DFT results

Fm-3m Al(111) on R-3m YOF(0001)
functional: r2SCAN+rVV10
remark: this method failed a lab check: work of separation
work of separation W_sep: 0.35 J/m^2